## Ba₂RhAgN (P4/mmm), P substituting for N, 1 of 6 replaced
BEEF-vdW results
density of states within about 0.4 eV of the Fermi level: 0.446 states/eV per atom

## Ni₂Co₅Ru₃ (Amm2)
mTASK results
density of states within about 0.4 eV of the Fermi level: 0.888 states/eV per atom
spin polarisation near the Fermi level: -32.34 %
largest spin moment on one atom: 2.096 μB

## MgCr₆P₄ (P6̄m2), neutral Mg-on-Cr antisite (11-fold site), 33-atom host supercell
HSE06 hybrid DFT results
remark: doubtful: the cells may be in different spin or electronic states, so their differences needn't come from the stated change
density of states within about 0.4 eV of the Fermi level: 0.270 states/eV per atom
spin polarisation near the Fermi level: -44.82 %
net spin moment of the cell: 23.98 μB
largest spin moment on one atom: 2.375 μB

## Zn₇Al (Fm3̄m), neutral Al-on-Zn antisite (next to 2 Al and 10 Zn), 32-atom host supercell
TM results
density of states within about 0.4 eV of the Fermi level: 0.316 states/eV per atom

## YAuAgIn (Imm2)
SOGGA results
density of states within about 0.4 eV of the Fermi level: 0.362 states/eV per atom

## MgIrRhAl (F4̄3m), neutral missing Al atom, 32-atom host supercell
mBEEF results
density of states within about 0.4 eV of the Fermi level: 0.426 states/eV per atom

## V₆MoRu (P4/mmm), Ta substituting for vanadium (site 1 of 3), 1 of 24 replaced
r2SCAN meta-GGA results
density of states within about 0.4 eV of the Fermi level: 1.022 states/eV per atom

## MgScNb₂N₄ (P2/m)
AM05 results
density of states within about 0.4 eV of the Fermi level: 0.349 states/eV per atom

## TiRhAs (P31m), Mn substituting for Ti, 1 of 9 replaced
GGA-PBEsol results
density of states within about 0.4 eV of the Fermi level: 0.744 states/eV per atom
spin polarisation near the Fermi level: 2.82 %
net spin moment of the cell: 3.041 μB
largest spin moment on one atom: 3.467 μB

## fcc Zr, neutral vacancy, 27-atom host supercell
HISS results
density of states within about 0.4 eV of the Fermi level: 1.077 states/eV per atom

## Ta₂NbIn₂S₆ (C2), Te substituting for S, 1 of 18 replaced
optPBE-vdW results
density of states within about 0.4 eV of the Fermi level: 0.283 states/eV per atom

## BaPdAlSi₂ (I4̄m2), Rb substituting for Ba, 1 of 5 replaced
TM results
density of states within about 0.4 eV of the Fermi level: 0.301 states/eV per atom

## ScV₄Al₈ (I4/mmm)
mTASK results
density of states within about 0.4 eV of the Fermi level: 0.494 states/eV per atom

## Y3Zn4Al7 (P-1), neutral Y-on-Al antisite (next to 5 Al, 2 Y and 3 Zn), 28-atom cell
vdW-DF-cx results
density of states within about 0.4 eV of the Fermi level: 0.404 states/eV per atom

## AgCu₆ (R3̄)
WC results
density of states within about 0.4 eV of the Fermi level: 0.289 states/eV per atom

## Nb4O5 (P42/nmc), Ru substituting for Nb, 1 in 16
OFR2 results
density of states within about 0.4 eV of the Fermi level: 0.286 states/eV per atom